Simulation summary

Formula & Symmetry & Case & Theory & Remark & Result \\
\hline
amorphous Ga-Zn oxide (Ga:Zn = 1:1) & - & Ga atom (neighbours O at 1.82, 1.87, 1.88, 2.08 and 2.28 Å; nearest metal Zn at 2.90 Å; 2.42 Å from the defect) at interstitial H (charge +1; as a hydroxyl; nearest metals Zn at 2.4 Å, Ga at 2.4 Å, Zn at 2.4 Å, Ga at 2.6 Å and Zn at 3.0 Å) & HSE06 ΔSCF on r2SCAN geometries & not checked against measurements; a learned potential made the glass; without the cell's charged background, about 0.2 eV higher per unit of positive charge & Ga 2p core-level shift (CLS) from the mean Ga binding energy in the pristine film 0.78 eV \\
4H-SiC & - & antisite C on the Si sublattice next to a substitutional Mg impurity at the Si site (C$_{\mathrm{Si}}$–Mg$_{\mathrm{Si}}$), hk configuration on Si sites, total magnetic moment 3 μ_B for q = +1 and 2 μ_B for q = 0 & DD-r2SCAN + one-dimensional multiphonon theory with HSE06 coupling & the spin is unsure; the carrier changes its orbital on the way; such values missed their lab check badly, and real capture can be far faster & direct multiphonon hole capture cross-section at 300 K, charge state 0 2.5e-15 cm² \\
hydroxylated (111)-oriented MgO slab with 13.1 bridged OH groups per nm² & - & surface O atom (bonded to H, and to C of the adsorbate; donating an H bond to F; 2.4 Å above the adsorbate-free surface's top heavy atom) beside reacted CF2 (split into CHFO (with OH from the slab, with no bond to the surface) and F (on Mg)), coverage = 1.09/nm2 & r2SCAN on r2SCAN+rVV10 geometries & other products may be lower; less sure, as electrons probably drifted into a level that the hole pulls down & net Bader charge of the core-ionized oxygen atom, core-hole charge included -0.76 e \\
the aqueous cleavage of the Si-O bond of Si(OSiH3)3-OH (a cluster model of SiO2) by OH⁻ with N(CH3)4⁺ & - & 3 further explicit waters, etchant at 1 mol/L, its parts already together, associative path & ωB97M-V/SMD//B3LYP-D4 & this method missed its lab check; the change with temperature is unreliable & ΔG‡ at 80 °C (maximum rise in G from the reactants or any prior minimum) 66.7 kJ/mol; log10 of the per-bond transition state theory rate in s⁻¹ at 80 °C with 1 M preformed etchant complex 3.0 \\
NH adsorbed on bare monoclinic HfO2(-111) & - & coverage 0.76 per nm², intact & HSE06-D3//r2SCAN+rVV10 & not checked against measurements & electronic adsorption energy ΔE$_{ads}$, exothermic negative -2.41 eV \\
gas-phase reaction W(CH$_{3}$)$_{6}$ + CH$_{3}$OH → W(CH$_{3}$O)(CH$_{3}$)$_{5}$ + CH$_{4}$ & - & - & r2SCAN-D4//ωB97X-D3(BJ) & the same calculation in ωB97M-V missed its lab check on transition metals' reaction enthalpies & ΔH$_{rxn}$ at 298 K -165.2 kJ/mol \\
β-Si$_{3}$N$_{4}$(0001) (NH$_{2}$: 6.0 nm⁻², NH: 6.0 nm⁻²) & - & band of the symmetric N-H stretch of weakly hydrogen-bonded NH2 bonded to Si (2 modes per cell) at the reacting site after the step N-MoF5* + NH3 → N-MoF4(NH2)* + HF (earlier: MoF6 binds at N-H and loses F as HF; one surface proton had also moved), cell area 1.5 nm² & DFT-PBEsol & not checked against measurements; the product may have lower forms & out-of-plane IR intensity per cell 1.3 km/mol \\
Ge & Fd$\bar{3}$m & interstitial Na at the perfect screw dislocation, Burgers vector 1/2⟨110⟩, line along ⟨110⟩, core structure: glide set, reconstructed with a double period, one defect per 16.1 Å of line & HSE06 on r2SCAN geometries & the same calculation in r2SCAN missed its lab check in Si; the clean core has a lower form, which was corrected for; an electronic state is unsure & binding energy to the dislocation in charge state +1 (positive = attractive) 1.10 eV \\
low-density amorphous structure of InGaZnO$_{4}$ at 4.75 grams per cubic centimetre & - & O vacancy holding one H (charge -1; with two electrons trapped on metals) & DFT-r2SCAN & not checked against measurements; a learned potential made the glass; with the core hole its sign may differ; most sites may ionize in a larger cell; some sites aren't minima in HSE06; some sites include a lasting rearrangement of the glass; most sites are probably less stable than at charge +1 & 1σ dispersion of the initial-state O 1s binding energy shift among 26 sites, averaged per site over O within 4 Å of the defect, relative to the same atoms without the defect 0.13 eV \\
slab model of the cubic ZrO$_{2}$ (111) surface (Fm-3m, free-standing, 5 cation layers) & - & adsorbate density 1 HF/45 Å² on each face & one-shot HSE06 on r2SCAN+rVV10 orbitals and geometries & not checked against measurements; the film left that phase as it relaxed, and what it became depends on the search & surface excess energy per unit area relative to the parent crystal and gaseous HF at 0 K, averaged over both sides 0.080 J m-2; energy measured from the monoclinic (P21/c) bulk and a reservoir of free HF at 0 K 196.6 meV per cation \\
pristine TiN (100) facet & - & Cl atom (bonded to W, and to Ti of the surface; Cl-W 2.41 Å, Cl-surface Ti 2.43 Å; one of 2 alike) of intact adsorbed WOCl4, coverage = 0.86/nm2 & PBEsol ΔSCF on r2SCAN+rVV10 geometries & not checked against measurements & Cl 2p3/2 BE shift (after adding the work function of the surface without adsorbates, reference: Cl attached to W in WOCl$_{4}$ vapor) -3.78 eV \\
H$_{2}$(ads) on I-precovered Mo(110) with an I areal density of 6.2 × 10^14 cm⁻² & - & surface cell area 1.12 nm² & optB88-vdW//rev-vdW-DF2 & the same calculation in rev-vdW-DF2 missed its lab check on clean surfaces & adsorbate binding energy (negative = attractive) -0.12 eV \\